DFT results

CaCuSi<sub>4</sub>O<sub>10</sub> (calcium copper tetrasilicate) [No. 130], at 300 K
functional: r2SCAN meta-GGA
lattice thermal conductivity: 2.3 W/(m K)
isotopically pure lattice thermal conductivity: 2.3 W/(m K)
lattice thermal conductivity in 100 nm grains: 2.1 W/(m K)
lattice thermal diffusivity: 1.1 mm²/s
heat capacity weighted anharmonic linewidth percent of frequency: 2.8

Li<sub>4</sub>GaIrO<sub>6</sub> [No. 5]
functional: r2SCAN meta-GGA
field gradient Vzz (Ir): 18.9 ×10²¹ V/m²
field gradient's asymmetry (Ir): 0.07

fergusonite holmium orthotantalate [No. 15], Mg-on-Ho substitution
functional: r2SCAN with HSE06 band edges
unpaired electrons outside 4f shells (charge 0): 1

C<sub>11</sub>H<sub>7</sub>AuIN [No. 2]
functional: r2SCAN+rVV10
quadrupole coupling size (Au): 831 MHz
highest NQR line (Au): 416 MHz

Ba6BiP3 [P21/m], holes
functional: r2SCAN with spin–orbit coupling
remark: The undoped crystal's own electrons and holes change the coefficient by 10 μV/K or more up to 10¹⁸ per cm³ at 600 K and up to 10¹⁹ at 900 K, and the second set's often at heavier doping and lower temperature too. Those values hang on the gap, and on giving electrons and holes the same relaxation time. r2SCAN usually makes a gap too narrow. HSE06 gives these bands a gap of 0.78 eV
Seebeck coefficient at 300 K (doping 1e+21 per cm³): 5 μV/K

La3NiIr2Zn3 [P-62m]
functional: r2SCAN meta-GGA
field gradient Vzz (Ir): 18.2 ×10²¹ V/m²
field gradient's asymmetry (Ir): 0.00
quadrupole coupling size (Ir): 359 MHz
highest NQR line (Ir): 179 MHz

BiB<sub>2</sub>O<sub>4</sub>F [No. 145], O-on-F antisite
functional: r2SCAN with HSE06 band edges
unpaired electrons (charge +3): 0.00
unpaired electrons (charge +2): 1

GeSb<sub>2</sub>Te<sub>4</sub> (GST-124) [No. 160], Ga-on-Ge substitution
functional: HSE06 hybrid DFT
remark: further charges may be stable
transition level above valence band (+1/-1): 0.08 eV
transition level below conduction band (+1/-1): 0.32 eV

BaSrPtO3 [C2/m]
functional: r2SCAN meta-GGA
electron polaron mass: 1.0 m_e

YbTaRu<sub>2</sub> [No. 123]
functional: r2SCAN meta-GGA
states at the Fermi level per eV per atom of its element (Yb 5d): 0.22
states at the Fermi level per eV per atom of its element (Yb 4f): 3.25
states at the Fermi level per eV per atom of its element (Ta 5d): 0.16
states at the Fermi level per eV per atom of its element (Ru 4d): 0.26

Fe(C<sub>4</sub>H<sub>4</sub>N<sub>8</sub>)(SCN)<sub>2</sub>·2H<sub>2</sub>O [No. 2]
functional: r2SCAN with spin–orbit coupling
remark: The undoped crystal's own electrons and holes change the coefficient by 10 μV/K or more up to 10¹⁹ per cm³ at 600 K and up to 10²⁰ at 900 K, and the second set's often at heavier doping and lower temperature too. Those values hang on the gap, and on giving electrons and holes the same relaxation time. r2SCAN usually makes a gap too narrow; The holes are so heavy that they may hop rather than move in bands, which the calculation assumes
undoped conductivity over relaxation time (third, 300 K): 4.4e-06 ×10¹⁸ per Ω m s

sillenite Bi<sub>12</sub>GeO<sub>20</sub>(100) with a rhombohedral MgCN<sub>2</sub>(01-12) overlayer
functional: r2SCAN+rVV10 with HSE06 band edges
valence offset (film less substrate): 0.77 eV
conduction offset (film less substrate): 2.58 eV

Sr<sub>2</sub>SnO<sub>4</sub> (distrontium stannate) [No. 64], Sb-on-Sn substitution, in the growth that favours it most
functional: r2SCAN with HSE06 band edges
remark: further charges may be stable
formation energy with Fermi level in mid gap: -0.68 eV

HfFeGe [No. 129]
functional: r2SCAN meta-GGA
spin wave stiffness: 358 meV Å²
exchange stiffness: 7.7 pJ/m

BaBiAlS4 [P21/m], holes
functional: HSE06 with spin–orbit coupling
highest power factor over relaxation time (600 K): 38 ×10¹⁰ W/(m K² s)
highest power factor over relaxation time (900 K): 46 ×10¹⁰ W/(m K² s)

Tl–InAlAs<sub>2</sub>(001) interface
functional: r2SCAN meta-GGA
interface energy: 0.67 J/m²

Co(CO<sub>3</sub>)(O<sub>2</sub>) [No. 1]
functional: r2SCAN+U+rVV10
other spins edge below the valence band top: 0.26 eV
other spins edge above the conduction band bottom: 1.67 eV

Zr2NbPt [P4/mmm]
functional: r2SCAN meta-GGA
field gradient Vzz (Pt): -29.9 ×10²¹ V/m²
field gradient's asymmetry (Pt): 0.00

AuBe5-type HfNi<sub>5</sub>, neutral Hf vacancy, Hf-rich
functional: r2SCAN meta-GGA
remark: ends as Ni on Hf's site beside a vacancy of Ni
formation energy: 5.2 eV

K<sub>2</sub>CrSe<sub>3</sub> [No. 15]
functional: r2SCAN with spin–orbit coupling
orbital moments (spins along b, Cr): -0.023 μB
orbital moments (spins along [0.60 0 1], Cr): 0.012 μB

K<sub>3</sub>Pu<sub>3</sub>TeS<sub>8</sub> [No. 166]
functional: r2SCAN+rVV10 shifted to the HSE06 gap
onset of direct absorption at 10 per μm: 2.67 eV

HgP<sub>2</sub>H<sub>4</sub> [No. 9]
functional: r2SCAN meta-GGA
field gradient Vzz (Hg): 4.46 ×10²¹ V/m²
field gradient's asymmetry (Hg): 0.74
quadrupole coupling size (Hg): 41.8 MHz
highest NQR line (Hg): 22.7 MHz

MnGa<sub>4</sub>O<sub>8</sub> [No. 12]
functional: r2SCAN with spin–orbit coupling
orbital moments (spins along [1 0 0.24], Mn): -0.017 μB
orbital moments (spins along b, Mn): -0.013 μB

Zr<sub>6</sub>IrAl<sub>2</sub> [No. 189]
functional: r2SCAN meta-GGA
field gradient Vzz (Ir): 47.4 ×10²¹ V/m²
field gradient's asymmetry (Ir): 0.00
quadrupole coupling size (Ir): 935 MHz
highest NQR line (Ir): 468 MHz